| Formula | Space group | Case | Theory | Remark | Result |
|---|---|---|---|---|---|
| Ag₂HgGeSTe₃ | Cm | Cl_S defect, 1 of 4 replaced | DFT (PBEsol) | - | calculated gap between the highest occupied and lowest unoccupied levels 0.000 eV |
| Cr₄Ga (1 0 1) surface | I4/m | 7.9-Å-thick slab | TM | - | electronic density of states near the Fermi level (within about 0.2 eV) 0.738 states/eV per atom |
| WPd₄ (10-11) surface | R-3m | 4.8-Å-thick slab | HSE12s | doubtful: it includes the strain energy of another functional's geometry | γ_surf 1.72 J/m² |
| Rh2O3(II)-type Fe₂O₃ | Pbcn | Co_Fe defect, 1 of 16 replaced | DFT (PBEsol) | doubtful: the cell isn't fully relaxed | electronic density of states near the Fermi level (within about 0.4 eV) 0.770 states/eV per atom; near-EF spin polarization -79.32 %; net spin magnetic moment per cell 15 μ_B; maximum site-projected spin moment 0.946 μ_B |
| GaAl5Sb6 | Pmm2 | neutral Sb vacancy (site 4 of 4), 48-atom cell, from the pure elements | hybrid DFT (HSE06) | doubtful: it includes the strain energy of another functional's geometry | defect formation energy 4.03 eV |
| ordered W₁.₅Mo₁.₅Al | R32 | - | vdW-DF-cx | - | electronic density of states near the Fermi level (within about 0.4 eV) 0.408 states/eV per atom |
| Sc₃HfSn₂C₂ (11-20) surface | P3m1 | 8.3-Å-thick slab | DFT (PBEsol) | - | γ_surf 1.89 J/m² |
| MgSc₆Ir₅ (0 0 1) surface | Immm | 20.6-Å-thick slab | DFT (PBEsol) | - | γ_surf 1.89 J/m² |
| MgHg2ZnS4 | R3m | (11-20) surface, 10.1 Å film | HISS | - | calculated VBM–CBM gap 2.71 eV |
| AgCrTiS₄ | I2₁2₁2₁ | As_S defect (next to 1 Ag, 2 Cr and 1 Ti), 1 of 16 replaced | hybrid DFT (HSE06) | doubtful: it includes the strain energy of another functional's geometry | substitution energy E_sub 2.42 eV |
| ordered MgSe₀.₅Te₀.₅ (1 1 0) surface | P4/mmm | 8.6-Å-thick slab | SevenNet-0 (machine-learned potential) | - | γ_surf 0.18 J/m² |
| InGa₂Al₂Sb₅ (0 1 0) surface | Cm | 4.4-Å-thick slab | hybrid DFT (HSE06) | - | calculated VBM–CBM gap 1.75 eV |
| ordered PbS₀.₂₅Se₀.₇₅ | Pmm2 | - | hybrid DFT (HSE06) | doubtful: it includes the strain energy of another functional's geometry | formation energy -0.59 eV per atom |
| HfMoN | P4/nmm | O substituting for N, 1 in 8 | hybrid DFT (HSE06) | - | electronic density of states near the Fermi level (within about 0.4 eV) 0.278 states/eV per atom |
| Tl₂Cu₂SnSe₄ (1 1 0) surface | Fmm2 | 12.0-Å-thick slab | hybrid DFT (HSE06) | - | γ_surf 0.11 J/m² |
| NiSb₇Te₆ | P1 | intermediate pair | LDA+U | doubtful: it includes the strain energy of another functional's geometry | pair interaction energy (negative = attractive) -0.439 eV |
| Ba₃HfTi₂O₉ | P-3m1 | V_Ba (q = 0) defect (site 2 of 2), 30-atom cell, μi = μi(pure element) | MACE-MPA-0 (machine-learned potential) | - | defect formation energy 7.88 eV |
| Sr2LaMn2O7 | I4mm | neutral O vacancy (site 4 of 5), 48-atom cell, from the pure elements | WC | doubtful: it includes the strain energy of another functional's geometry | defect formation energy 3.74 eV |
| CaRhNiSi₂ | I-4m2 | - | DFT-LDA | - | electronic density of states near the Fermi level (within about 0.2 eV) 0.579 states/eV per atom |
| orthorhombic Ag₃Sn (1 0 0) surface | - | 9.6-Å-thick slab | DFT-LDA | doubtful: it includes the strain energy of another functional's geometry | γ_surf 0.92 J/m² |
| Al2AsSb | Cm | neutral Al vacancy (next to 1 Al, 2 As and 4 Sb), 32-atom cell | rev-vdW-DF2 | - | electronic density of states near the Fermi level (within about 0.4 eV) 0.351 states/eV per atom |
| Mg₄ScSe₅ | I4/mmm | - | PET-OMat-S (machine-learned potential) | - | formation energy -1.28 eV per atom |
| K₂Sn₃Te₅ (1 0 0) surface | C2/m | 20.4-Å-thick slab | DFT-LDA | doubtful: the gap is so narrow that the bands may be crossed or inverted | calculated VBM–CBM gap 0.14 eV |
| CaBi₂RuO₆ | R3 | Cd_Bi defect (site 1 of 2), 1 of 6 replaced | DFT (PBEsol) | - | substitution energy E_sub -0.07 eV |
| Sc2TiO5 | Cmcm | (001) surface, 20.0 Å film | r2SCAN+D3(BJ) | - | γ_surf 1.39 J/m² |
| HfWTi₂O₈ | Cmmm | V_Ti (q = 0) defect, 24-atom cell, μi = μi(pure element) | DFT (PBEsol) | - | defect formation energy 4.54 eV |
| Fr₃Bi | - | (110)-oriented film, thickness ~10 Å, Cs replacing the outermost Fr atoms | DFT (r2SCAN) | - | electronic density of states near the Fermi level (within about 0.2 eV) 0.481 states/eV per atom |
| Eu₂ZnCu₃Ga₄ | Cm | - | HISS | - | calculated VBM–CBM gap 0.00 eV |
| Ba₂SnTe₃ (11-20) surface | P-3m1 | 9.5-Å-thick slab | hybrid DFT (HSE06) | - | γ_surf 0.35 J/m² |
| alpha-Mg₂C₃ | - | - | DD-RSH-CAM | - | calculated widest band gap in the vicinity of the Fermi level 2.859 eV; calculated gap between the highest occupied and lowest unoccupied levels 2.859 eV |
| Gd2Ge2O7 | C2/m | neutral O vacancy (site 3 of 3), 33-atom cell | hybrid DFT (HSE06) | - | calculated widest band gap in the vicinity of the Fermi level 4.343 eV; calculated gap between the highest occupied and lowest unoccupied levels 4.343 eV; net spin magnetic moment per cell 42 μ_B; maximum site-projected spin moment 6.926 μ_B |
| LiSr₄Fe₃O₁₂ | Im-3m | Oᵢ (q = 0) defect, calculated in a cell of 40 atoms | DFT (PBEsol) | doubtful | net spin magnetic moment per cell 19.8 μ_B |